{"compound": "monoclinic AgBiS2 (silver bismuth sulfide)", "space_group": "C2/c, no. 15", "method": "DFT-r2SCAN", "bulk modulus [GPa]": 29}